Simulation summary

## transition state of the gas-phase oxidative addition Ir(C2H4)(acac) + CH4 → IrH(C2H4)(acac)(CH3), singlet path, step 2 of 2; acac: acetylacetonate
ωB97X-D3(BJ) results
imaginary frequency ν‡ (absolute value): 556 cm-1
net Hirshfeld charge on the first reactant moiety: -0.05 e

## transition state of the gas-phase protolysis Hf(N(CH3)2)4 + CH3OH → Hf(N(CH3)2)3(CH3O) + HN(CH3)2, reaction path with spin multiplicity 1
ωB97X-D3(BJ) results
imaginary frequency ν‡ (absolute value): 255 cm-1
net Hirshfeld charge on the first reactant moiety: -0.04 e

## TS for the homogeneous vapor-phase exchange of ligands that converts SiHCl$_3$ and In(CH$_3$)$_3$ into SiHCl$_2$CH$_3$ and In(CH$_3$)$_2$Cl, reaction path with spin multiplicity 1
ωB97X-D3(BJ) results
imaginary frequency ν‡ (absolute value): 197 cm-1
net Hirshfeld charge on the first reactant moiety: -0.12 e

## TS for the homogeneous vapor-phase exchange of ligands that converts SiH$_2$I$_2$ and Al(C$_2$H$_5$)$_3$ into SiH$_2$ICH$_2$CH$_3$ and Al(C$_2$H$_5$)$_2$I, reaction path with spin multiplicity 1
ωB97X-D3(BJ) results
imaginary frequency ν‡ (absolute value): 99 cm-1
Si–Al bond length (additional bond between the reactants): 2.80 Å
Si-Al Mayer bond order (extra bond between the reactants): 0.17
net Hirshfeld charge on the first reactant moiety: -0.07 e

## the transition state of the gas-phase reaction Ru(C2H5)Cp(CO)2 + Si(OH)(OSiH3)3 → Ru(OSi(OSiH3)3)Cp(CO)2 + C2H6, singlet path, step 1 of 2; second reactant: a molecular model of a lone silanol; surface modeled: silica
ωB97X-D3(BJ) results
imaginary frequency ν‡ (absolute value): 916 cm-1
Ru–H bond length (additional bond between the reactants): 1.95 Å
Ru-H Mayer bond order (extra bond between the reactants): 0.18
net Hirshfeld charge on the first reactant moiety: 0.53 e

## abstraction transition state of Nb(CH$_3$)$_3$Cl$_2$(g) + H(g) → Nb(CH$_2$)(CH$_3$)$_2$Cl$_2$(g) + H$_2$(g), along the doublet reaction coordinate
ωB97X-D3(BJ) results
imaginary frequency ν‡ (absolute value): 1349 cm-1
net Hirshfeld charge on the first reactant moiety: -0.01 e
α minus β electron population on the first reactant's atoms: 0.56

## the transition state of the gas-phase ligand exchange SiCl2(CH2CH3)2 + Zn(C2H5)2 → SiCl(CH2CH3)3 + Zn(C2H5)Cl, singlet path
ωB97X-D3(BJ) results
imaginary frequency ν‡ (absolute value): 175 cm-1
net Hirshfeld charge on the first reactant moiety: -0.06 e

## the first transition state in the aqueous cleavage of the Sn-O bond of Sn(OH)3-OSn(OH)3 (a cluster model of SnO2) by HF2⁻ with NH4⁺, 3 further explicit waters, etchant at 1 mol/L, its parts already together, a path on which the metal first binds the new group; at this point: Sn-F forms and H transfer
B3LYP-D4/C-PCM results
imaginary frequency (absolute value): 75 cm-1
forming Sn–F bond distance: 2.550 Å
bond angle between the attacking and departing groups: 109 degrees

## abstraction transition state of Zn(CH$_3$)$_2$(g) + Cl(g) → Zn(CH$_2$)(CH$_3$)(g) + HCl(g), along the doublet reaction coordinate
ωB97X-D3(BJ) results
imaginary frequency ν‡ (absolute value): 885 cm-1
C–Cl bond length (additional bond between the reactants): 2.86 Å
C-Cl Mayer bond order (extra bond between the reactants): 0.12
net Hirshfeld charge on the first reactant moiety: 0.23 e
α minus β electron population on the first reactant's atoms: 0.65

## TS(IrCl(CO)$_3$ + SiH$_2$Cl$_2$ → Ir(SiHCl$_2$)(CO)$_3$ + HCl, gas-phase silylation), S = 0 pathway, step 2 of 2
ωB97X-D3(BJ) results
imaginary frequency ν‡ (absolute value): 594 cm-1
Ir–H bond length (additional bond between the reactants): 1.83 Å
Ir-H Mayer bond order (extra bond between the reactants): 0.30
net Hirshfeld charge on the first reactant moiety: 0.04 e

## transition state of the gas-phase ligand exchange Ta((CH3)3CN)(N(CH3)2)3 + Al(CH3)3 → Ta((CH3)3CN)(N(CH3)2)2(CH3) + Al(N(CH3)2)(CH3)2, reaction path with spin multiplicity 1
ωB97X-D3(BJ) results
imaginary frequency ν‡ (absolute value): 134 cm-1
Ta–Al bond length (additional bond between the reactants): 2.72 Å
Ta-Al Mayer bond order (extra bond between the reactants): 0.17
N–Al bond length (additional bond between the reactants): 1.98 Å
N-Al Mayer bond order (extra bond between the reactants): 0.59
net Hirshfeld charge on the first reactant moiety: 0.16 e

## the transition state of the gas-phase ligand exchange Cu(acac)2 + SiCl4 → Cu(acac)Cl + SiCl3OC(CH3)(CHC(CH3)(O)), doublet path, step 2 of 2; acac: acetylacetonate
ωB97X-D3(BJ) results
imaginary frequency ν‡ (absolute value): 76 cm-1
net Hirshfeld charge on the first reactant moiety: 0.31 e
α minus β electron population on the first reactant's atoms: 0.91

## gas-phase TS for protolytic formation of SiCl$_2$(OCH$_3$)$_2$ from SiHCl$_2$OCH$_3$ and CH$_3$OH with release of H$_2$, reaction path with spin multiplicity 1
ωB97X-D3(BJ) results
imaginary frequency ν‡ (absolute value): 1312 cm-1
Si–H bond length (additional bond between the reactants): 1.85 Å
Si-H Mayer bond order (extra bond between the reactants): 0.19
net Hirshfeld charge on the first reactant moiety: -0.15 e

## TS for the homogeneous vapor-phase exchange of ligands that converts ReF$_6$ and AlI$_3$ into ReF$_5$I and AlFI$_2$, doublet path, step 2 of 2
ωB97X-D3(BJ) results
imaginary frequency ν‡ (absolute value): 65 cm-1
net Hirshfeld charge on the first reactant moiety: -0.14 e
α minus β electron population on the first reactant's atoms: 0.98

## W(OH)F₅ + H₂O → W(OH)₂F₄ + HF TS (protolysis, gas phase), S = 0 pathway
ωB97X-D3(BJ) results
imaginary frequency ν‡ (absolute value): 400 cm-1
net Hirshfeld charge on the first reactant moiety: -0.08 e

## second transition state in the aqueous cleavage of the Ga-O bond of Ga(OH)2(H2O)-OIn(OH)2(H2O) (a cluster model of an oxide of In, Ga, Zn or Sn, such as IGZO or ITO) by H3PO4, 3 further explicit waters, etchant at 1 mol/L, a path on which the metal first binds the new group; at this point: Ga-O breaks
B3LYP-D4/C-PCM results
imaginary frequency (absolute value): 44 cm-1